Simulation summary

Ru ad-cluster of 4 atoms on Pt(111) (most stable three-dimensional or standing geometry) was studied in r2SCAN+rVV10 (remark: the program warned about an electronic state), where its minimum intra-cluster Ru-Ru bond length equals 2.26 Å, its minimum distance to surface Pt atoms equals 2.51 Å, its Bader charge transfer from the cluster to the support (positive when the cluster loses electrons) equals 0.99 e, its cluster-projected net spin moment, Hirshfeld scheme equals 3.2 μB and its metal–support adhesion energy of the whole cluster, with the free cluster held in its adsorbed shape (positive if bound) equals 9.85 eV.

The band of the O-H stretch of OH bonded to two Zr (5 modes per cell) at the reacting site before the step O-H* + HfCl4 → O-HfCl3* + HCl on hydroxylated m-ZrO$_{2}$(-111) with 4.5 bridging OH/nm² (simulation cell of 1.3 nm²) was studied in r2SCAN+rVV10 (remark: such values missed their lab check in r2SCAN+rVV10), where its lowest harmonic frequency in the band equals 3745 cm-1 and its highest harmonic normal-mode frequency within the band equals 3777 cm-1.

SiHF$_{2}$* → SiF$_{2}$* + H* on the Si-terminated C54-TiSi$_{2}$(111) surface was studied in rev-vdW-DF2, where its d$_{TS}$(Si-H), breaking bond equals 1.66 Å, its absolute value of the transition-state imaginary frequency, frozen slab equals 70 cm-1, its q$_{ads}$(TS), net Bader charge equals -0.53 e and its change in forward activation energy on including zero-point energy equals -0.04 eV.

Within harmonic transition-state theory on optB88-vdW//rev-vdW-DF2, the elementary step CH$_{3}$N(C)CH$_{2}$CN(CH$_{2}$)CH$_{3}$* + O* → CH$_{3}$N(C)CH$_{2}$CN(CH)CH$_{3}$* + OH* on Ni(111) (remark: the same calculation in rev-vdW-DF2 missed its lab check on barriers) is found to have a lg(k$_{f}$/s⁻¹) at 200 °C, site-normalised, unit coverages of 0.6, a lg(k$_{f}$/s⁻¹) at 300 °C, site-normalised, unit coverages of 2.9, a lg(k$_{f}$/s⁻¹) at 400 °C, site-normalised, unit coverages of 4.5 and a log10 of the reverse rate constant in s⁻¹ at 300 °C, per site at unit coverages of 3.5.

Within r²SCAN, B incorporated on the Hf sublattice (B$_{Hf}$) in monoclinic HfO$_{2}$ (P2$_{1}$/c) (minimum-energy configuration at every charge state) (remark: not checked against measurements) is found to have a relaxation volume for q = -1, E$_{F}$ at the VBM of 3.3 Å³, a ΔV$_{rel}$ (q = -1, E$_{F}$ = E$_{C}$) of 2.4 Å³, a formation energy shift per percent of tensile biaxial (001) strain, q = -1, at E$_{F}$ = E$_{V}$ of -9 meV/% and a dE_f/dε (uniaxial stress ∥ [100], tensile ε > 0, q = -1, E$_{F}$ = E$_{VBM}$) of -95 meV/%.

the gas-phase dissociation AlF3(CO) → AlF2(CO) + F was studied in CCSD(T)//ωB97X-D3(BJ) (remark: not checked against measurements), where its bond dissociation energy at 0 K equals 7.04 eV.

Within PBE0-D3(BJ), the gas-phase reaction TiF4(NH2Me) → TiF4 + MeNH2 (remark: not checked against measurements) is found to have a ΔH$_{diss}$(298 K) of the bond of 83.9 kJ mol⁻¹ and a reaction entropy at 298 K and 1 bar of 146 J/(mol K).

zinc blende Ga0.75Sc0.25N with Lu on 12.5% of the cation sites (stress-free, one quasi-random Ga30Sc12Lu6N48 cell) was studied in HSE06 on r2SCAN+rVV10 geometries (remark: not checked against measurements), where its VBM position with the wurtzite VBM as zero, anion-aligned equals -0.19 eV and its ΔCBM vs. wurtzite, anion alignment equals -0.19 eV.